Calculated properties

[one-shot HSE06 on r²SCAN+rVV10 orbitals and geometries] a free-standing (010) film of 5 cation layers cut from monoclinic (P21/c) Hf0.5Zr0.5O2, Hf and Zr in alternate planes, bare (remark: this method missed its lab check; the k-mesh can miss a band edge): ionisation energy I from bulk Ev (mean of top and bottom faces) = 8.87 eV
[r²SCAN+rVV10] free-standing brookite TiO2 nanosheet with (111) faces and 6 cation layers, hkl relative to a 9.2 Å × 5.4 Å × 5.1 Å cell, unpassivated (remark: not checked against measurements; the k-mesh can miss a band edge): ionisation potential averaged over the two faces = 7.60 eV, electron affinity averaged over both surfaces = 4.81 eV, theoretical band-gap energy (counting any surface states) = 2.78 eV
[r²SCAN+rVV10] isolated TiO2(101) slab of 6 cation layers cleaved from bulk anatase (I41/amd), 2×1 cell, bare, 1 Ge_Ti per 39 Å² cell, dopants in the second cation layer (remark: not checked against measurements; the k-mesh can miss a band edge): IE (dopant-side face) = 7.66 eV, ionization energy I of the face farther from the dopants = 7.70 eV, dopant-side electron affinity = 5.01 eV, electron affinity of the far surface = 5.04 eV, theoretical band-gap energy (counting any surface states) = 2.66 eV
[r²SCAN+rVV10] isolated TiO2(101) slab of 6 cation layers cleaved from bulk anatase (I41/amd), 2x1 cell, bare film, Ga-doped at 2 Ti sites with 1 O vacancy, cell area 39 Å², dopants in the 2nd cation layer (remark: not checked against measurements; the k-mesh can miss a band edge): IE (dopant-side face) = 7.64 eV, ionization energy I of the face farther from the dopants = 7.73 eV, dopant-side electron affinity = 4.92 eV, electron affinity of the far surface = 5.00 eV, theoretical band-gap energy (counting any surface states) = 2.72 eV